Computed values

Compound  Space group  System  Functional  Remark  Result
PH3 on a (2×2)-O overlayer at hcp hollows on Ru(0001), θ_O = 1/4 ML  -  intact molecule, surface coverage 0.99 nm^-2  rev-vdW-DF2  at best metastable, as a reacted form is lower in r2SCAN+rVV10  shortest P-Ru bond length between adsorbate and surface 2.32 Å
cuprite cuprous oxide  -  Cl_O–V_O complex, charge state +1  r2SCAN  such values missed their lab check, which had only other elements  Cu 2p EB(defective) − EB(pristine) in the initial-state picture for an atom 0.5 Å from the defect centre 0.54 eV; initial-state contribution to the Cu 2p XPS binding-energy shift from the pristine crystal, averaged over 3 atoms 2.8 Å from the defect centre 0.47 eV; initial-state contribution to the Cu 2p XPS binding-energy shift from the pristine crystal, averaged over 6 atoms 3.0 Å from the defect centre 0.58 eV; Cu 2p EB(defective) − EB(pristine) in the initial-state picture for an atom 3.2 Å from the defect centre 0.78 eV; initial-state contribution to the Cu 2p XPS binding-energy shift from the pristine crystal, averaged over 2 atoms 3.3 Å from the defect centre 0.78 eV
W(110) (clean) vs. a-SiO2 (4.1 OH nm⁻²)  -  initial uptake of isopropoxodimethylaluminium after the inhibitor acetic acid (100 Pa; a full layer wherever it stays), under 10 Pa of precursor  transition-state theory on optB88-vdW//r2SCAN+rVV10 (no better than guessing on published processes)  r2SCAN+rVV10 missed its lab check on sticking probabilities; first steps on ideal surfaces, not a film's selectivity; one patch of a glass that a learned potential made; the limits are for a further step that takes 1 s or no time; the reference surface relaxed to a lower form; the slab has a lower form; this approach missed its lab check on selectivity; uptake on SiO2 may be too low; uptake on W(110) is rough  lower bound on log10(r_uptake on W(110) / r_uptake on SiO2) at 150 °C -24.1; upper limit of log10 of the uptake rate on W(110) over that on SiO2 at 150 °C 1.3
rhodium aluminide (RhAl)  Pm-3m, #221  free-standing (110) nanofilm (thickness 4 nm), 19 monolayers, 300 K, transport along [1-10]  PBEsol + non-self-consistent spin-orbit coupling on rescaled r2SCAN geometries  not checked against measurements  G_ball/W (ΔEF = -0.2 eV) 17.8 G₀/nm; G_ball/W (ΔEF = -0.1 eV) 17.9 G₀/nm; G_ball/W (ΔEF = +0.1 eV) 20.5 G₀/nm; G_ball/W (ΔEF = +0.2 eV) 23.9 G₀/nm
gas-phase reaction Y(OtBu)3 + NH3 → Y(NH2)(OtBu)2 + tBuOH  -  -  transition-state theory on r2SCAN-D4//PBE0-D3(BJ)  not checked against measurements; the saddle lies below the separated products; the reactants first form a complex; the barrier from the reactants' complex may be much higher  log10 k_eff (s⁻¹) per molecule at 100 Pa co-reactant pressure and 200 °C -0.8; log10 k_eff (s⁻¹) per molecule at 100 Pa co-reactant pressure and 300 °C 0.8; log10 k_eff (s⁻¹) per molecule at 100 Pa co-reactant pressure and 400 °C 2.0
SiO2 glass  -  reaction Si-O + H2O → Si-OH + H-O of one molecule with one Si-O bond, single typical site: bond length 1.63 Å, Si under attack with 4 O neighbors, departing O with 2 Si neighbors and a bond angle of 142°  r2SCAN+rVV10  a learned potential made the glass; rough, as the saddle's unstable mode wasn't resolved  ZPE correction to the barrier measured from the separated reactants (free gas and empty glass) 0.05 eV
gas-phase dissociation FeCpMe(CO) → FeMe(CO) + Cp  -  -  r2SCAN-D4//ωB97X-D3(BJ)  not checked against measurements  bond dissociation energy at 0 K 3.18 eV
wurtzite AlN  P63mc  C on N's site next to a vacancy of Al, charge -1, spin 1/2, about Cs symmetry, nucleus: Al with 4 N at 1.86 to 1.89 Å, 1.89 Å from the atom with the most spin  r2SCAN on HSE06 geometries  this charge is never the stable one  quadrupole coupling constant CQ(²⁷Al) -4.20 MHz; atomic spin population (Voronoi partitioning) 0.001 electrons
an adlayer of atomic I on Hf/N-terminated HfN(100)  -  1.03 nm² cell  optB88-vdW//rev-vdW-DF2  not checked against measurements; the program warned about an electronic state  average formation energy per adsorbate at a coverage of 7.8 nm⁻², relative to gas-phase I2 -2.11 eV
Al(CH3CH(CH2)CH3)(Me-amd) adsorbed on Al/Co-terminated CoAl(110)  -  Me-amd: N,N'-dimethylacetamidinate  rev-vdW-DF2  -  longest carbon-nitrogen bond length in the adsorbate 1.47 Å
platinum (Pt)  Fm-3m, #225  free-standing (100) nanofilm (thickness 1.18 nm), thickness of 6 atomic planes  PBEsol  -  g(EF), electronic density of states per atom at the Fermi level 2.00 states/(eV atom)
hafnium disilicide (HfSi2)  Cmcm, #63  O_i  RPBE  not checked against measurements  formation energy relative to the most stable O site in the extreme Hf-rich limit, where a native defect has zero formation energy 0.95 eV; formation energy relative to the most stable O site in the extreme Si-rich limit, where a native defect has zero formation energy 0.55 eV; defect formation energy relative to the lowest-energy O site, with chemical potentials halfway between their extremes 0.52 eV
H_i in a-Ga-Zn-O (Ga:Zn = 5:1)  -  -  DD-PBE0  a learned potential made the glass; leaves out levels buried in the valence band  standard deviation over sites of the occupied Kohn-Sham level of H, charge -1 0.20 eV
elementary step H2* → 2H* on Mo(321) with a C precoverage of 7.2 × 10¹⁴ atoms/cm²  -  surface cell area 1.11 nm²  rev-vdW-DF2  the surface itself rearranges  H–H separation in the transition state of the bond undergoing scission 1.14 Å; ν_imag of the transition state (magnitude, slab frozen) 675 1/cm; transition-state net Bader charge of the adsorbate -0.36 e; ZPVE correction to the forward barrier height -0.09 eV
4H-SiC  P63mc  B on C's site, 4H polytype, charge 0, spin 1/2, on the quasi-cubic site of C, about C1 symmetry, nucleus: Si with 3 C at 1.87 to 1.90 Å and 1 B at 1.99 Å, 1.99 Å from the atom with the most spin  HSE06  -  atomic spin population (Voronoi partitioning) 0.093 electrons; local s-channel spin population (PAW-sphere projection) 0.004 electrons; l = 1 component of the spin population in the atom's PAW sphere 0.054 electrons; integrated d spin density inside the atomic PAW sphere 0.013 electrons
B2 AuZn  Pm-3m  r2SCAN structure  HSE06  the lattice has imaginary phonons at 295 K in one or more functionals  ρ₀λ figure of merit in the constant-mean-free-path approximation 8.32 ×10⁻¹⁶ Ω m²
amorphous In-Ga-Zn-O (In:Ga:Zn = 3:1:2)  -  Ga atom (neighbours O at 1.84, 1.85, 1.86 and 2.03 Å; nearest metal Ga at 2.82 Å; 1.96 Å from the defect) at an O vacancy holding one H (charge 0; as H on metal; the missing O was bonded to 2 In, 1 Ga and 1 Zn; nearest metals Zn at 1.9 Å, Ga at 2.0 Å, In at 2.1 Å, In at 2.2 Å and Ga at 3.7 Å)  r2SCAN  a learned potential made the glass; it may ionize in a larger cell; this form is never the stable one in HSE06  l = 0 component of the spin population in the atom's PAW augmentation sphere 0.006 electrons; p contribution to the atom's net spin in its projector augmented-wave (PAW) sphere 0.008 electrons; on-site d spin population (PAW sphere) 0.006 electrons
[Ti(C4H5NO4)(OH)2(H2O)] in aqueous solution  -  distorted octahedral, singlet, ligand bound by 1 amine N and 2 carboxyl O; ligand, in any protonation state: iminodiacetate  B3LYP-D4/C-PCM with no outer waters  -  bond distance d(O–H) for the H with the most positive atomic charge 0.971 Å; vibrational zero-point energy 400.4 kJ/mol; CN_Ti 6
interstitial H in amorphous In-Ga-Zn oxide (In:Ga:Zn = 2:1:1)  -  charge -1, as a hydroxyl whose O is bonded to Ga at 2.12 Å, In at 2.15 Å, In at 2.27 Å, with the next O 1.91 Å from H  r2SCAN  a learned potential made the glass; this method's wavenumbers just missed their lab check  O-H stretching mode frequency (harmonic) 3550 1/cm; interatomic distance of the O–H bond 0.975 Å; Bader charge of H 0.60 e
unimolecular decomposition of CF3CH=CF2 to CF2CHCF2 + F in the gas phase  -  parent molecule: 1,1,3,3,3-pentafluoropropene  r2SCAN-D4//ωB97X-D3(BJ)  not checked against measurements  bond dissociation energy at 0 K 4.79 eV
bcc Mo(110)/TaN(111)/bcc Mo(110) junction with 7 atomic layers of Ta-terminated rock-salt TaN  -  stack listed bottom to top, 6:5:6 surface unit cells, maximum strain 0.9%, twist between close-packed rows of successive crystals 19° then 19°  r2SCAN  an idealized interface  spacing between the last plane of the lower Mo and the terminal TaN plane 2.39 Å; min. Mo-N interatomic distance, Mo/TaN (bottom interface) 3.76 Å; min. Mo-Ta interatomic distance, Mo/TaN (bottom interface) 2.63 Å
association complex formed by MoOF4 and AlCl3 in the gas phase before they exchange ligands to yield MoOClF3 and AlCl2F  -  multiplicity: singlet  ωB97X-D3(BJ)  -  entropy minus the summed entropies of the isolated reactants, all at 1 bar and 298 K -152.5 J/(mol K); Hirshfeld partial charge summed over the first reactant's atoms 0.28 e
gaseous ZrCp2(OEt)2  -  -  PBE0-D3(BJ)  -  electric dipole moment 0.45 D; E(HOMO) -6.34 eV; calculated ε_LUMO − ε_HOMO 6.06 eV; zero-point vibrational energy (ZPVE) 811.4 kJ/mol; molar entropy under standard conditions of pressure, 298 K 577 J/(mol K); harmonic wavenumber of the most intense infrared absorption 813 1/cm
amorphous In-Zn mixed oxide with a molar In-to-Zn ratio of 1:3  -  O atom (of a hydroxyl; neighbours Zn at 1.94 Å (which has 4 O), Zn at 2.07 Å (4 O), In at 2.38 Å (6 O); H at 0.973 Å; 0.97 Å from the defect) at interstitial H (charge -1; as a hydroxyl; nearest metals In at 2.4 Å, Zn at 2.5 Å, Zn at 2.6 Å, Zn at 2.8 Å and Zn at 2.9 Å)  r2SCAN ΔSCF  a learned potential made the glass; it may ionize in a larger cell; metals trap two of the electrons, and in HSE06 such forms are almost never as stable as charge +1; includes a lasting rearrangement of the glass; without the cell's charged background, about 0.2 eV higher per unit of positive charge  O 1s BE shift vs. mean O BE of the defect-free film 1.32 eV
hydroxylated monoclinic ZrO2(-111) surface (4.5 bridging OH/nm²)  -  O atom (in C6H18N3O3Zr; bonded to C and O) of the adsorbed product of the step O-Zr(NMe2)3* + O3 → O-Zr(NMe2)2(NMeCH2-OOOH)* (earlier: Zr(NMe2)4 binds at O-H and loses NMe2 as HNMe2), coverage 0.75 × 10¹⁴ cm⁻²  PBEsol ΔSCF on r2SCAN+rVV10 geometries  its lab check passed, but had no case like this; the product may have lower forms; less sure, as electrons probably drifted into a level that the hole pulls down  O 1s XPS binding energy referred to the vacuum level of the surface before adsorption and calibrated to a single measured peak 538.27 eV; O 1s BE shift from the substrate signal 3.44 eV
Al-doped anatase TiO2 with 4 Al substituting for Ti and 2 oxygen vacancies per 12 formula units  -  most stable of the configurations tested, unstressed C2/c structure, axes as in ideal anatase with a ≤ b  PBEsol on r2SCAN+rVV10 geometries  not checked against measurements  average BEC of Ti along a 4.96 e; mean Born charge of titanium in the b direction 4.91 e; average c-axis Born charge of titanium 5.19 e; average BEC of Al along a 3.68 e; mean Born charge of aluminum in the b direction 2.80 e; average c-axis Born charge of aluminum 3.31 e
indium gallium zinc oxide (ZnInGaO4)  R3m, #160  Be_Ga, ordered structure, charge state -1, phonon-carrier scattering neglected, defect concentration 1×10²⁰ cm⁻³, directionally averaged  HSE06 (partly with r2SCAN force constants) + T-matrix and Boltzmann transport  the same calculation in r2SCAN missed its lab check on dopants that give free carriers; the defect's scattering is probably a little low; the real, disordered material conducts heat much less well; probably a little high, from the phonon mesh  suppression of the phonon thermal conductivity at 300 K 14 %; additional thermal resistivity at 300 K 6.7 m K/kW
the gas-phase reaction Sc(OiPr)3 + NH3 → Sc(NH2)(OiPr)2 + iPrOH  -  -  PBE0-D3(BJ)  not checked against measurements; the saddle lies below the separated products; the reactants first form a complex; the barrier from the reactants' complex may be much higher  enthalpy of activation, ΔH‡, at T = 298 K for a single step, with separated reactants as the zero of enthalpy -36.8 kJ/mol; activation entropy ΔS‡ at 298 K and 1 bar, elementary step, referenced to the isolated reactants -187 J/(mol K)
the gas-phase dissociation HfFCl3 → HfFCl2 + Cl  -  -  PBE0-D3(BJ)//ωB97X-D3(BJ)  not checked against measurements  bond dissociation energy at 0 K 5.19 eV
film of SiO2 on (001) Si0.75Ge0.25 fully strained to Si  -  O atom (bonded to 2 Si at 1.62 to 1.64 Å with an angle of 132°; 3.1 Å from the defect's centre; 2.9 Å into the amorphous SiO2 from the interface) at an O vacancy (charge 0; 0.2 Å into the Si0.75Ge0.25 from the interface) in a stack  HSE06 ΔSCF  atoms' shifts narrowly missed their lab check; one small model of the interface; the alloy is an ordered stand-in  ΔBE (O 1s, same atom, with defect minus without) 0.05 eV
Cl atom transfer from adsorbed Al(C2H5)Cl2 to the Al-terminated RuAl(100) surface, leaving Al(C2H5)Cl*  -  -  RPBE//rev-vdW-DF2  -  forward activation barrier from the adsorbed reactant 0.44 eV; apparent activation energy relative to the gas-phase reactant -0.87 eV
Al0.67Sc0.33N (wurtzite), Y content 16.7% of cation sites  -  (0001) layer biaxially strained by 0%, one quasi-random Al24Sc16Y8N48 structure, one polar domain  LDA  not checked against measurements  stiffness matrix element C11 259 GPa; stiffness matrix element C12 161 GPa; stiffness matrix element C13 137 GPa; stiffness matrix element C33 151 GPa; stiffness matrix element C44 99 GPa